Calculated properties

- Pd$_{3}$Ag$_{2}$Sn (P2/m): PBEsol enthalpy of formation -0.31 eV per atom
- L12 Ni3Fe (Pm-3m): PBEsol a-axis lattice constant 3.489 Å; vs measured: a = 3.55 Å (cP4)
- SrAg$_{2}$In$_{5}$ (Immm): r2SCAN electronic density of states near the Fermi level (within about 0.2 eV) 0.304 states/eV per atom
- Hf$_{3}$Co$_{2}$Ga$_{4}$ (P$\bar{6}$): vdW-DF2 electronic density of states near the Fermi level (within about 0.4 eV) 0.515 states/eV per atom
- zinc metastannate (C2): PBEsol effective mass of electrons 0.22 m_0
- Ca$_{3}$NiAl$_{3}$Si$_{2}$ (P$\bar{6}$2m): PET-OMat-S (machine-learned potential) average volume per atom 19.7 A^3/atom
- TaCo$_{5}$Al$_{4}$ (P4/mmm): r2SCAN enthalpy of formation -0.47 eV per atom
- ordered Sn$_{0.1875}$Si$_{0.3125}$Ge$_{0.5}$ (I$\bar{4}$): r2SCAN computed largest eigenvalue gap in the neighborhood of the Fermi level 0.643 eV, computed energy gap between occupied and unoccupied states 0.643 eV
- Mg$_{4}$ZrNb$_{3}$N$_{8}$ (R$\bar{3}$m), $\mathrm{W_{Nb}}$, 1 out of 6: r2SCAN+SOC electronic density of states near the Fermi level (within about 0.4 eV) 0.288 states/eV per atom
- SrPd (P2$_{1}$/m): PBEsol (remark: doubtful: it relaxed to a cell whose proportions differ from the given one's by over 8%) electronic density of states near the Fermi level (within about 0.4 eV) 0.341 states/eV per atom
- HfNiSi$_{2}$ (P4/nmm): r2SCAN+rVV10 electronic density of states near the Fermi level (within about 0.2 eV) 0.552 states/eV per atom
- InGa$_{3}$Al$_{2}$P$_{6}$ (C2), (100) surface plane, film 17.6 angstroms in thickness: N12-SX EA 3.94 eV
- ScIn3AlN5 (Imm2), (100) surface, 3.4 Å film: HSE03 computed smallest valence-to-conduction band gap at the same k-point 1.802 eV
- MnCo$_{5}$Ga$_{4}$ (P4/mmm): r2SCAN (remark: doubtful) magnetic moment 0.48 μB/atom
- La$_{2}$Ru$_{2}$Al (Immm), (100) surface plane, film 6.0 angstroms in thickness: r2SCAN (remark: doubtful) electronic density of states near the Fermi level (within about 0.2 eV) 0.631 states/eV per atom
- Ca$_{2}$AgAl$_{7}$ (P4mm), $\mathrm{Pb_{Ag}}$, 1 out of 4: LDA (remark: doubtful: it includes the strain energy of another functional's geometry) substitutional energy 1.10 eV
- Sr2FeMoO6 (I4/m): PBEsol+SOC computed E$_{gap}$ 0.00 eV; vs measured: band gap 0 eV (tetragonal double perovskite, metallic, no gap)
- Zr5Sn3C (P63/mcm), neutral Sn-on-Zr antisite (8-fold site), 36-atom cell, from the pure elements: HSE06 (remark: doubtful: it includes the strain energy of another functional's geometry) formation enthalpy 1.63 eV
- WRu$_{5}$Al$_{4}$ (P4/mmm): HSE06 electronic density of states near the Fermi level (within about 0.2 eV) 0.464 states/eV per atom
- barium tetrafluorobromate (I$\bar{4}$), $\mathrm{S_{F}}$ (site 2 of 4), 1 out of 32: PBEsol substitutional energy 3.64 eV
- Au$_{5}$Zn$_{4}$Al (P4/mmm), (110) surface plane, film 8.9 angstroms in thickness: PBEsol γ$_{surf}$ 0.89 J m-2
- In$_{4}$Ga$_{2}$N$_{3}$As$_{3}$ (P3m1), $\mathrm{Mg_{In}}$ (site 4 of 4), 1 out of 16: r2SCAN substitutional energy -1.18 eV
- Ti$_{3}$Ni (Cmcm), (001) surface plane, film 4.1 angstroms in thickness: LDA electronic density of states near the Fermi level (within about 0.2 eV) 1.549 states/eV per atom
- HfNi$_{4}$Al$_{3}$ (R$\bar{3}$m), $\mathrm{Pb_{Al}}$ (8-fold site), 1 out of 12: r2SCAN a-axis lattice constant 4.196 Å, lattice parameter c 20.73 Å, average distance from the dopant site to its 8 nearest neighbors 2.665 Å, volume change per atom 2.666 %